Computed values

Crystal, Space group, Theory, Atomic volume [Å^3/atom]
GaAlTeSSe, P1, LDA, 24.8